DFT results

Calculations on BaSrBiSbO6 [Cm] with rev-vdW-DF2 yield a volume of 15.4 Å³/atom.
Calculations on CuIr2Nb [P4/mmm] with DFT-PBEsol yield a volume of 14.2 Å³/atom.
With DFT-PBEsol, we obtain for AlInPSb [R3m] (-2.4% (0001) biaxial strain) a volume of 26.1 Å³/atom.
With DFT (r2SCAN), we obtain for FeZrBa2O6 [Fm-3m] (remark: without LO-TO splitting) a top optical phonon of 718 cm-1.
With vdW-DF-cx, we obtain for Cu3Ti [P4/mmm] (remark: doubtful: it includes the strain energy of another functional's geometry) an energy of formation of 0.14 eV/atom.
With AM05, we obtain for ZnY2GeN4 [I-4] a calculated smallest direct gap of 2.217 eV.
With DFT-PBEsol, we obtain for In2K3Cl5 [I4/mmm] an elastic Debye temperature of 182.2 K.
With PET-OMAD-S (machine-learned potential), we obtain for TiTa2 [I4/mmm] an energy of formation of 0.05 eV/atom.
With DFT (LDA), we obtain for CrRb2Br4 [I4/mmm] a net moment of 0.57 μB/atom.
Calculations on Cu2MgBa [R3m] with DFT-PBEsol yield a density of states within about 0.2 eV of the Fermi level of 0.545 states/eV per atom, a mean Fermi velocity of 4.711 10⁵ m/s, a shear modulus (Hill average) of 15.23 GPa, a Young's modulus (Hill average) of 40.00 GPa, an elastic constant C11 of 74.37 GPa and an elastic constant C12 of 32.07 GPa.
Calculations on CdMgSSe [P3m1] (+1% (0001) biaxial strain) with DFT-PBEsol (remark: doubtful) yield a mean electronic relative permittivity of 5.503 and a long-wavelength refractive index (mean over directions) of 2.346.
With PET-OMAD-S (machine-learned potential), we obtain for PtRuW2 [Cmmm] a shear modulus (Hill average) of 151.5 GPa, a Young's modulus (Hill average) of 390.5 GPa, a Poisson's ratio (Hill average) of 0.288, a longitudinal speed of sound in a polycrystal of 5.232 km/s, a transverse speed of sound in a polycrystal of 2.852 km/s and an elastic Debye temperature of 385.8 K.